compound; system; theory; remark; net Ni GPC at 300 °C [atoms/nm²]; net Ni GPC at 400 °C [atoms/nm²]
thermal ALD of Ni on Ni(111) from NiCp2, then O2, then CH3OH; doses: 10 Pa for 2 s then 100 Pa for 10 s then 100 Pa for 10 s, with 5 s purges; a mean-field microkinetic model on rev-vdW-DF2 (worse than guessing on published processes); "this model missed its lab check; may miss an oxide, with no Hubbard U; the model has no sink for the precursor's carbon, so any that stays limits growth; saturation is unsure, as dense layers rebuild the surface; self-limited growth"; 1.8; 1.5